## O$_2$PbSr (C2/c)
r2SCAN results
magnetic moment per atom: 0.00 Bohr magnetons per atom

## CdO$_6$SnTe (P312)
HSEsol results
cell volume per atom: 12.6 Å^3/atom